Simulation summary

1. dissociative ionization of gas-phase YCl<sub>3</sub> by electron impact to give YCl<sub>2</sub>⁺ + Cl + 2e⁻: PBE0-D3(BJ)//ωB97X-D3(BJ) (remark: not checked against measurements) thermochemical threshold energy at 0 K 11.81 eV
2. dissociative ionization of gas-phase MnCl<sub>2</sub> by electron impact to give MnCl⁺ + Cl + 2e⁻: r2SCAN-D4//ωB97X-D3(BJ) (remark: not checked against measurements) thermochemical threshold energy at 0 K 12.44 eV
3. gas-phase dissociative ionization e⁻ + Si(OMe)3(OtBu) → Si(OMe)3 + OtBu⁺ (rearranged) + 2 e⁻: ωB97M-V//ωB97X-D3(BJ) (remark: not checked against measurements) thermochemical threshold energy at 0 K 11.32 eV
4. gas-phase dissociative ionization e⁻ + HMe-amd → CH3NHCNCH3 + CH3⁺ + 2 e⁻, parent molecule: N,N'-dimethylacetamidine: PBE0-D3(BJ)//ωB97X-D3(BJ) thermochemical threshold energy at 0 K 13.69 eV
5. the gas-phase dissociative electron attachment e⁻ + GaMe3(NCMe) → GaMe2(NCMe) + CH3⁻, NCMe: acetonitrile: PBE0-D3(BJ)//ωB97X-D3(BJ) (remark: not checked against measurements) thermochemical threshold energy at 0 K 3.26 eV
6. dissociative ionization of gaseous ReO<sub>2</sub>F into ReO<sub>2</sub> + F⁺ + 2 e⁻ by electron impact: PBE0-D3(BJ)//ωB97X-D3(BJ) (remark: not checked against measurements) thermochemical threshold energy at 0 K 23.27 eV
7. the gas-phase dissociative electron attachment e⁻ + SiH3(vinyl) → SiH3⁻ + C2H3: B2GP-PLYP-D3(BJ)//ωB97X-D3(BJ) (remark: not checked against measurements) thermochemical threshold energy at 0 K 2.82 eV
8. gas-phase dissociative electron attachment e⁻ + InMeF → InF + CH3⁻: r2SCAN-D4//ωB97X-D3(BJ) (remark: not checked against measurements) thermochemical threshold energy at 0 K 0.63 eV
9. dissociative electron attachment to gas-phase AlFCl2 yielding F⁻ and AlCl2: r2SCAN-D4//ωB97X-D3(BJ) (remark: not checked against measurements) thermochemical threshold energy at 0 K 3.17 eV
10. dipolar dissociation (DD) channel e⁻ + WF<sub>3</sub> → F⁻ + [WF<sub>2</sub>]⁺ + e⁻ (gas phase): PBE0-D3(BJ)//ωB97X-D3(BJ) (remark: not checked against measurements; a ground state's spin is unsure) thermochemical threshold energy at 0 K 10.56 eV
11. the gas-phase dissociative ionization e⁻ + Y(EtCp)2 → Y(EtCp) + EtCp⁺ + 2 e⁻: B2GP-PLYP-D3(BJ)//ωB97X-D3(BJ) (remark: not checked against measurements; a ground state's spin is unsure) thermochemical threshold energy at 0 K 12.03 eV
12. the gas-phase dissociative ionization e⁻ + TiF2(NH2) → TiF(NH2)⁺ + F + 2 e⁻: r2SCAN-D4//ωB97X-D3(BJ) (remark: not checked against measurements) thermochemical threshold energy at 0 K 13.61 eV
13. gas-phase dissociative electron attachment e⁻ + HNEtMe → CH2NHMe⁻ + CH3, parent molecule: ethylmethylamine: ωB97M-V//ωB97X-D3(BJ) (remark: not checked against measurements) thermochemical threshold energy at 0 K 3.96 eV
14. the gas-phase dissociative electron attachment e⁻ + SbOF3 → SbOF2⁻ + F: CCSD(T)//ωB97X-D3(BJ) (remark: not checked against measurements) thermochemical threshold energy at 0 K 0.04 eV
15. gas-phase dissociative ionization e⁻ + TiCl3(OMe) → TiCl3 + OCH3⁺ (rearranged) + 2 e⁻: PBE0-D3(BJ)//ωB97X-D3(BJ) (remark: not checked against measurements) thermochemical threshold energy at 0 K 11.24 eV
16. dissociative ionization of gaseous PtOCl into PtCl + O⁺ + 2 e⁻ by electron impact: PBE0-D3(BJ)//ωB97X-D3(BJ) (remark: not checked against measurements; a ground state's spin is unsure) thermochemical threshold energy at 0 K 17.78 eV